DFT results

With r²SCAN ΔSCF on r²SCAN+rVV10 geometries, we obtain for a Sn atom (bonded to 4 N, and to Co and Si of the surface) of intact adsorbed Sn(NMe2)4 on bare CoSi2(111), ending in a Si-Co-Si trilayer (coverage 0.91 per nm²) (remark: not checked against measurements; partly dissociated, with a bond stretched by over 18%; at best metastable, as a reacted form is lower) a core-level Sn 3d5/2 binding-energy shift (relative to Sn bonded to 4 N in gaseous Sn(NMe2)4, after adding the adsorbate-free surface's work function) of -0.03 eV, an initial-state part of the Sn 3d5/2 shift (relative to Sn bonded to 4 N in gaseous Sn(NMe2)4, after adding the adsorbate-free surface's work function) of 2.33 eV and a final-state (screening) part of the Sn 3d5/2 shift (relative to Sn bonded to 4 N in gaseous Sn(NMe2)4, after adding the adsorbate-free surface's work function) of -2.36 eV. Calculations on a Sn atom (in C8H25N4Sn; bonded to 4 N, and to 2 O of the surface) of reacted Sn(NMe2)4 (turned into C8H25N4Sn (with H from the slab, on Hf and O)) on hydroxylated monoclinic HfO2(-111), with 2.3 terminal OH and 2.3 bridging OH per nm² (coverage 0.76 per nm²) with HSE06 ΔSCF on r²SCAN+rVV10 geometries (remark: not checked against measurements; other products may be lower) yield a core-level Sn 3d5/2 binding-energy shift (relative to Sn bonded to 4 N in gaseous Sn(NMe2)4) of 0.55 eV.